DFT results

[vdW-DF-cx] Y3Cu2Zn4, (001) film, about 8 Å thick (on the ordered crystal's own axes), with La for the outermost Y: density of states within about 0.2 eV of the Fermi level = 1.021 states/eV per atom
[DFT-HSE06] Ti₂Ru₃BiSb [Cm]: lattice constant a = 7.637 Å, lattice constant b = 4.407 Å, lattice constant c = 7.504 Å, density = 10.20 g/cm³, mean distance to the nearest neighbour = 2.618 Å, mean distance from Sb to its 11 nearest neighbours = 2.885 Å
[DFT-HSE06] Zr3Zn3N [Fd-3m], Ga substituting for Zn (12-fold site), 1 in 12: substitution energy = -0.6 eV
[MACE-MPA-0 (machine-learned potential)] Sn₃PbO₈ [Pm] (remark: doubtful: it relaxed to a cell whose proportions differ from the given one's by over 8%): bulk modulus = 57 GPa
[PBEsol+D3] GaAl₄P₄As [Cm], (010) surface plane, 5.8-Å-thick slab: ionization potential = 5.5 eV
[r2SCAN+SOC] Y₄Sc₃InN₈ [R3m], neutral missing nitrogen atom (site 5 of 8), supercell size: 48 atoms, reference: pure elements (remark: doubtful: it includes the strain energy of another functional's geometry): defect formation energy = 3.8 eV
[DFT-PBEsol] Sr₂PtZn [P2₁/m], (010) surface plane, 4.4-Å-thick slab: density of states within about 0.2 eV of the Fermi level = 0.231 states/eV per atom
[GAM] BaPtSi₃ [I4mm], (100) surface plane, 4.4-Å-thick slab (remark: doubtful: it includes the strain energy of another functional's geometry): surface energy = 0.7 J/m²